α-quartz SiO2 (space group P3221), interstitial H next to interstitial O, charge +1, atom: O with 1 O at 1.46 Å and 2 Si at 1.75 to 1.76 Å, bonded to the defect's own O / r²SCAN ΔSCF (remark: such values missed their lab check) / initial-state term of ΔEB(O 1s) (defective minus perfect crystal): 4.75 eV